First-principles data

ZnInGaO$_4$ [R3m], sodium substitutional on indium (NaIn), modeled as ordered, uncharged defects at 1E20/cm³
functional: r2SCAN + T-matrix and Boltzmann transport
remark: this method missed its lab check; the real, disordered material conducts heat much less well
mean phonon-defect scattering rate from the mass change alone (0.5 THz): 0.0099 ns⁻¹
mean phonon-defect scattering rate from the mass change alone (1 THz): 0.15 ns⁻¹
mean phonon-defect scattering rate from the mass change alone (1.5 THz): 0.72 ns⁻¹
mean phonon-defect scattering rate from the mass change alone (2 THz): 1.4 ns⁻¹
mean phonon-defect scattering rate from the mass change alone (3 THz): 12 ns⁻¹
mean phonon-defect scattering rate from the mass change alone (4 THz): 26 ns⁻¹

ZnO, carbon substitutional on oxygen (CO), defect charge +4, off-center C resembling an interstitial next to a vacancy, scattering by free carriers excluded, 1e20 defects per cm³
functional: r2SCAN + T-matrix and Boltzmann transport
remark: this method missed its lab check on dopants that give free carriers; the longest shear waves are probably too slow; rough, as an atom is too loosely held to be harmonic
mean phonon-defect scattering rate from the mass change alone (0.5 THz): 4.5e-05 ns⁻¹
mean phonon-defect scattering rate from the mass change alone (1 THz): 0.00062 ns⁻¹